Simulation summary

## beta-tin-type InSb (space group I-4m2), (100) surface, 9.0 Å film
DFT (r2SCAN) results
specific surface energy: 0.4 J/m2

## rhombohedral Al$_4$GaPSb$_4$(11-20) (space group R3m, #160), 6.4 Å film
DFT-PBEsol results
specific surface energy: 0.6 J/m2

## trigonal ordered In$_{0.5}$Al$_{0.5}$P(11-20) (space group P3m1, #156), 18.0 Å film
DFT (r2SCAN) results
specific surface energy: 0.7 J/m2

## AuCuSn2 (space group P-3m1), (10-10) surface, 3.7 Å film
r2SCAN+rVV10+SOC results
remark: doubtful: it includes the strain energy of another functional's geometry
specific surface energy: 0.8 J/m2

## orthorhombic ScGdO$_3$(001) (space group Pnma, #62), 5.4 Å film
MACE-MPA-0+D3(BJ) (machine-learned potential) results
specific surface energy: 1.7 J/m2

## Cd3ZnSe2Te2 (space group P3m1), (11-20) surface, 11.1 Å film
PET-OMat-S+D3(BJ) (machine-learned potential) results
specific surface energy: 0.3 J/m2

## LiP5 (space group Pna21), (100) surface, 15.8 Å film
DFT-PBEsol results
remark: doubtful: it includes the strain energy of another functional's geometry
specific surface energy: 0.7 J/m2

## trigonal ZnCdSeTe(11-20) (space group P3m1, #156), 8.7 Å film
PET-OMat-S (machine-learned potential) results
specific surface energy: 0.1 J/m2

## NiAs-type SnAu(10-10), 7.6 Å film
DFT (r2SCAN) results
remark: doubtful: it includes the strain energy of another functional's geometry
specific surface energy: 0.6 J/m2

## fluorite CaF$_2$(311), 9.7 Å film
DFT-PBE results
remark: doubtful: it includes the strain energy of another functional's geometry
specific surface energy: 1.1 J/m2
measured: CaF2 (fluorite, Fm-3m): surface energy = 0.45 J/m² (controlled cleavage)

## tetragonal Co$_2$SrAs$_2$(101) (space group I4/mmm, #139), 3.8 Å film
AM05 results
specific surface energy: 1.1 J/m2

## rutile VO2 (space group P42/mnm), (001) surface, 7.0 Å film
SevenNet-0 (machine-learned potential) results
specific surface energy: 1.2 J/m2

## orthorhombic NbW(100) (space group Cmmm, #65), 6.4 Å film
PET-OMat-S (machine-learned potential) results
specific surface energy: 3.1 J/m2

## AlBAs2 (space group R3m), (11-20) surface, 16.4 Å film
LAK results
remark: doubtful: it includes the strain energy of another functional's geometry
specific surface energy: 0.6 J/m2

## hexagonal MoP(11-20) (space group P-6m2, #187), 11.2 Å film
DFT-PBE results
remark: doubtful: it includes the strain energy of another functional's geometry
specific surface energy: 2.5 J/m2

## TiO$_2$-II(010) (space group Pbcn, #60), 10.9 Å film
DFT (LDA) results
specific surface energy: 1.3 J/m2
measured: TiO2 (rutile, P42/mnm): mean surface energy = 2.2 J/m² (calorimetry)